Simulation summary

crystal, symmetry, system, method, result
Cu2InScO4, P312, -, HSE06, theoretical band gap 2.49 eV
Rb3TiF7, P4/mbm, keeping the Cs3TiF7 lattice, PBE, average nearest-neighbor distance 2.320 angstrom; d_avg (Rb site to first-shell neighbours) 3.203 angstrom
CdSnO2, P4mm, -, rev-vdW-DF2, theoretical band gap 0.60 eV
Ag3CdNiSe4, P-43m, -, PET-OMat-S (machine-learned potential), E_f -0.06 eV per atom